With transition-state theory on r2SCAN+rVV10 with PBEsol's prefactor, we obtain for an isolated Mn adatom at the A step of stepped Pt(111) (square microfacet) (remark: this method missed its lab check on barriers; the slab's magnetism may be an artefact; the prefactor is assumed, and may be tenfold off) an exchange rate per path for step descent at 25 °C of 17000 s⁻¹, an exchange rate per path for step descent at 100 °C of 740000 s⁻¹, an exchange rate per path for step descent at 250 °C of 5.5e+07 s⁻¹ and an exchange rate per path for step descent at 400 °C of 6e+08 s⁻¹. Calculations on a Ni-for-Hf substitution in hafnium diboride (#191) (chemical-potential range limited by precipitation of the pure elements or by vacancies forming spontaneously, without other compounds as competing phases) with RPBE on r2SCAN geometries (remark: not checked against measurements; may not be converged with the cell's size) yield a Ni impurity formation energy in the Hf-rich limit, referenced to bulk Ni of 4.05 eV and a Ni impurity formation energy in the B-rich limit, referenced to bulk Ni of 1.12 eV.